Computed values

Compound  Space group  System  Functional  Calculated bandgap energy [eV]  experiment
Ga4NAs2Sb  I-42m, tetragonal  -  B1WC  1.21  -
Hf2Si3C5  I-4m2  -  DFT (PBEsol)  0.00  -
ordered Hg0.75Cd0.25S  P-43m, cubic  constrained to the Hg3ZnS4 lattice  HISS  1.32  -
zinc-blende aluminum antimonide  -  -  TASK  2.12  band gap = 1.6 eV (zincblende, 0 K)